TaAg2Cu [P4/mmm]; PBEsol; atomic volume 15.4 Å^3/atom
Ru2IrO6 [P-3m1], +0.8% biaxial strain in the (0001) plane; PBEsol+DMFT; theoretical band-gap energy 0.00 eV
Sc2STe2 [R-3m]; r2SCAN+rVV10; atomic volume 26.2 Å^3/atom
PdAu2F5 [C2/m]; HSE06 (remark: doubtful: the k-mesh, or the interpolation on it, may be too coarse); electronic DOS in a window of about ±0.2 eV centered on the Fermi energy 0.034 states/eV per atom
Ag3AsS3Te [R3m]; TASK; directional harmonic mean hole mass ⟨1/mh*⟩⁻¹ 0.939 m_0
L12 Pt3Al, -1% biaxial strain in the (111) plane; PET-MAD-S 1.6 (machine-learned potential); atomic volume 14.6 Å^3/atom
TiCo2Al5 [I4/mmm]; HSE12 (remark: without LO-TO splitting); ω_max(Γ) 403 1/cm
InGa6As6Sb [R3m], at 2 GPa; SOGGA; theoretical band-gap energy 0.00 eV
Tl4HClBr2 [P2/m], on the lattice of Cs4HClBr2; HSE06 (remark: doubtful); directional harmonic mean hole mass ⟨1/mh*⟩⁻¹ 1.053 m_0
Ta2RuPt [Cmmm], +1.6% uniaxial strain along [001]; r2SCAN; atomic volume 16.1 Å^3/atom
zirconium germanate [Cmmm]; PBEsol; theoretical band-gap energy 1.34 eV
MnRh2Ge4 [P4/mmm]; PBEsol; bulk modulus K 171 GPa